Computed values

one Pt atom on a free-standing octahedral (1T) HfS₂ monolayer missing one S atom from the upper face and a nearest S atom from the lower face, at its adsorption site; r2SCAN+rVV10 (remark: this method missed its lab check); atom–sheet distance, measured from the sheet's mid-plane 1.51 angstrom
interstitial hydrogen near the interface between Si₄O₅N₂ and Si(001), Δz = 0.4 Å into Si from interface 2, 1 Si bonded in the +1 state, 1 Si in the -1 state; HSE06 hybrid DFT (remark: one site in one model; this method missed its lab check); defect effective U parameter centered on charge state 0 0.14 eV
amorphous indium gallium oxide with an atomic In:Ga ratio of 1:1, In atom (bonded to 5 O; 3.72 Å from the defect) at an O vacancy holding one H (charge -1; as H on metal; the missing O was bonded to 1 In and 2 Ga; nearest metals In at 1.5 Å, Ga at 1.7 Å, Ga at 2.7 Å, Ga at 3.5 Å and In at 3.7 Å); r2SCAN meta-GGA (remark: such values missed their lab check, which had only other elements; a learned potential made the glass; metals trap two of the electrons, and in HSE06 such forms are almost never as stable as charge +1); quadrupole coupling constant C_Q of ¹¹⁵In 150 MHz; asymmetry parameter of the nuclear quadrupole interaction 0.54
amorphous Al₂O₃ with 7.2 OH/nm², reaction [C4H9O3P]H* + Hf(NMe2)4 → [C4H9O3P]Hf(NMe2)3* + HNMe2 (Hf(NMe2)4 = tetrakis(dimethylamido)hafnium) at a full inhibitor layer of butylphosphonic acid (bound by BuPO3H2 + OH* → PC4H10O3* + H2O; 5.4 per nm²), 1.11 nm² slab cell, gas phase at 10 Pa; transition-state theory on HSE06-D3(BJ)//r2SCAN+rVV10 (remark: not checked against measurements; a chelated product may be lower; a product has no bond to the surface, and might desorb; from a constrained structure, not a true saddle; one patch of a glass that a learned potential made; other bonds change too; the reference layer relaxed to a lower form; the slab has a lower form; the top may be a constrained point on the way into the layer; with estimated vibrations); log10 of the net rate per site in s⁻¹ at 150 °C, for this reaction in the absence of competing ones -12.3; log10 of the net rate per site in s⁻¹ at 250 °C, for this reaction in the absence of competing ones -11.0; log10 of the net rate per site in s⁻¹ at 350 °C, for this reaction in the absence of competing ones -10.1
inward transport of atomic fluorine at the silicon-terminated (111) facet of TiSi₂ in the C54 structure, axes a < b < c, the most weakly bound atom of an adsorbed layer of 10.3 F atoms/nm² (7 per cell), with the others left on the surface, from its most stable site up to 2.15 Å deep to that 2.15 to 4.3 Å deep; RPBE + harmonic transition-state theory on rescaled rev-vdW-DF2 geometries and vibrations (remark: not checked against measurements; the clean surface is partly reconstructed; the layer reconstructs the surface, and other reconstructions may be lower; the saddle leads to a state with a displaced host atom); log₁₀ rate constant (s⁻¹) at 200 °C 9.4; log₁₀ rate constant (s⁻¹) at 300 °C 10.0; log₁₀ rate constant (s⁻¹) at 400 °C 10.5
dissociation of adsorbed AlH₃ into adsorbed AlH₂ and H on the Al/Ni-terminated NiAl(110) surface; RPBE//rev-vdW-DF2; activation energy from the adsorbed reactant 0.01 eV; transition-state energy relative to the gas-phase reactant -1.61 eV
Si-Si oxidation by HO₂⁻(aq) at SiH(OH)-Si (edge of H-passivated Si10 cage, Si(100) cluster model), with 3 extra water molecules treated explicitly, 1 mol L⁻¹ etchant, oxidation via a multistep mechanism; ωB97M-V/C-PCM//B3LYP-D4 (remark: this method missed its lab check; the change with temperature is unreliable); per-bond log10 TST rate (rate in s⁻¹) for 1 M etchant at T = 80 °C 7.4
clean Ge(001)-(2×1) apart from the reaction site, reaction SnCl3* → SnCl2* + Cl* (decomposition of an adsorbed fragment; the group's Cl moves to a surface Ge atom that is bonded to its site, and its Sn atom bonds to a surface Ge atom that is bonded to its site) at neighbouring atoms of two dimers in one row (Ge-SnCl3 and Ge-Cl), in-plane supercell area 2.56 nm²; HSE06-D3(BJ)//r2SCAN+rVV10 (remark: r2SCAN+rVV10 missed its lab check on barriers; the initial surface has a lower form; the reference surface relaxed to a lower form; the saddle covers only part of the step; the saddle may be that of another motion; the surface rearranged as it relaxed); E_act 0.07 eV
Al [No. 225], freestanding 0.87-nm-diameter nanowire oriented along the [100] direction, 15 atoms per period; r2SCAN meta-GGA; mean bond-length relaxation (d_relaxed − d_ideal)/d_ideal from the ideal cut -1.1 %; largest center-to-center distance between atoms across the nanowire 8.2 angstrom
amorphous InGaZnO4 of low density (5.53 g/cm³), Zn atom (bonded to 4 O; 3.30 Å from the defect) at an O vacancy holding two H (charge 0; as two H on metals; the missing O was bonded to 3 In and 1 Ga; nearest metals Ga at 1.9 Å, In at 2.3 Å, In at 2.4 Å, In at 2.8 Å and In at 3.6 Å); LAK on r2SCAN geometries (remark: such values missed their lab check; a learned potential made the glass; includes a lasting rearrangement of the glass); ⁶⁷Zn C_Q -21.1 MHz
non-crystalline Si₃N₄ with 4.3 surface NH₂ and 4.3 surface NH per square nanometer, reaction Mo(MeCp)(CO)2(NO) → Mo(MeCp)(CO)(NO)* + CO (Mo(MeCp)(CO)2(NO) = dicarbonyl(methylcyclopentadienyl)(nitrosyl)molybdenum) at a full inhibitor layer of acetylacetone (enol) (bound by Hacac + NH2* → C5H7O2* + NH3; 3.4 per nm²), less one molecule per cell,, in-plane cell area 1.16 nm²; optB88-vdW//r2SCAN+rVV10 (remark: not checked against measurements; an unconfirmed saddle; its edge-sharing tetrahedra may be unusually reactive; one patch of a glass that a learned potential made; the slab has a lower form); ΔETS (vs. separated reactants) 1.37 eV; Ea from the adsorbed state 2.40 eV; ΔETS = ETS(with inhibitor) − ETS(without inhibitor), best site on each surface 1.10 eV
the reaction Al(CH3)F* → AlF* + CH3* on Al-terminated RuAl(100); harmonic transition-state theory on rev-vdW-DF2 (remark: this method missed its lab check on barriers); log10 k_fwd (s⁻¹) at 200 °C 6.4; log10 k_fwd (s⁻¹) at 300 °C 7.4; log10 k_fwd (s⁻¹) at 400 °C 8.2; log10 of the reverse rate coefficient in s⁻¹ per surface site at 300 °C, for unit coverages of the reacting species 10.3